{"compound": "rhombohedral La3BN4", "space_group": "No. 167", "system": "against: water", "method": "DD-RSH-CAM", "calculated Eg (DD-RSH-CAM) [eV]": 2.21}